{"compound": "perovskite SrHfO3 with 2 In for Hf and 1 O vacancy in 8 formula units", "system": "lowest arrangement found, stress-free, space group Pm, pseudocubic axes a ≤ b ≤ c", "method": "PBEsol on r²SCAN+rVV10 geometries", "remark": "not checked against measurements", "mean Born dynamical charge of indium in the a direction [e]": 2.21, "site-averaged b-axis Born effective charge of indium [e]": 3.62, "mean In Born charge Z* parallel to the c axis [e]": 3.66, "mean Born dynamical charge of oxygen in the a direction [e]": -2.55, "site-averaged b-axis Born effective charge of oxygen [e]": -2.64, "mean O Born charge Z* parallel to the c axis [e]": -2.64}